Computed values

With r2SCAN meta-GGA, we obtain for Si_i in amorphous Ru80P20 (optimized from starting points in the largest free-volume pockets, avg. over sites) (remark: not checked against measurements; a learned potential made the glass) an insertion energy relative to bulk Si of -0.59 eV.
With RPBE, we obtain for a single Os adatom on the Rh(100) surface (remark: the same calculation in r2SCAN+rVV10 missed its lab check on metal adatoms) an adsorption energy relative to the free atom (negative = bound) of -5.723 eV.
With RPBE//rev-vdW-DF2, we obtain for Al(acac)Cl2(a) → AlCl2(a) + acac(a) on Al-terminated Ni2Al3(10-11) (acac: acetylacetonate) (remark: this method puts whole depositions too far uphill) a ΔEr (each adsorbed species calculated separately) of 0.22 eV.
With r2SCAN+rVV10, we obtain for a C atom (bonded to 3 H and N; one of 6 alike) of intact adsorbed Ga(NMe2)3 on (0001)-oriented α-Al2O3 with its surface hydroxylated to 15.3 bridging OH per nm² (adsorbed at an areal density of 0.73/nm²) a d_min(C–H) of 1.09 angstrom, a largest bonded C–H distance of 1.10 angstrom, a carbon–nitrogen bond length of 1.46 angstrom and a z coordinate relative to the highest non-hydrogen atom of the slab without adsorbate of 3.0 angstrom.
With r2SCAN+rVV10, we obtain for polar orthorhombic (Pca21) ZrO2 with Sn on 6.25% of the cation sites ((111) film at +2% biaxial strain, one quasi-random Zr30Sn2O64 cell, single domain, axis 1 the long one and 3 along the polarization as counted from fluorite) (remark: not checked against measurements) an out-of-plane d33,f of a substrate-clamped film of -1.61 pm/V.
With HSE06 on r2SCAN geometries, we obtain for an O atom (neighbours Ga at 1.96 Å (which has 5 O), In at 2.17 Å (5 O), In at 2.19 Å (5 O), In at 2.37 Å (6 O); 2.93 Å from the defect) at interstitial H (charge -1; as H on metal; nearest metals In at 1.7 Å, Ga at 2.7 Å, In at 2.8 Å, Ga at 2.8 Å and Ga at 3.4 Å) in amorphous In-Ga oxide (In:Ga = 1:1) (remark: such values missed their lab check; a learned potential made the glass; usually not the lowest form at this charge) a ¹⁷O C_Q of 3.67 MHz and a quadrupolar asymmetry of 0.58.
With rev-vdW-DF2//r2SCAN+rVV10, we obtain for the reaction 1/2 O2(g) → O(surface) on initially adsorbate-free CoSi2(111) with an outermost Si-Co-Si trilayer, bearing 24.6 adsorbed O atoms per nm² (surface unit cell of 1.10 nm²) (remark: not checked against measurements; a rebuilt layer, which a real surface needn't reach; the slab may be too thin) a mean reaction energy between zero coverage and this coverage of -3.96 eV and an avg. reaction energy, initial coverage 16.4 nm⁻², final coverage as stated of -3.88 eV.
With optB88-vdW//rev-vdW-DF2, we obtain for HCHO_ads → CH2_ads + O_ads on aluminum-terminated NiAl(100) (remark: not checked against measurements) a ΔEr (each adsorbed species calculated separately) of -1.47 eV.